According to rev-vdW-DF2, SiCl$_2$ on Si-terminated tetragonal WSi$_2$(112) with 4.8 preadsorbed N atoms per nm² (1.24 nm² cell) (remark: the surface itself rearranges; the layer has a lower arrangement that the search missed) has a shortest bond between an Si atom of the adsorbate and an Si atom of the surface of 2.37 Å, a minimum adsorbate–surface Si–W distance of 2.54 Å and a longest intra-adsorbate Cl-Si bond length of 2.13 Å.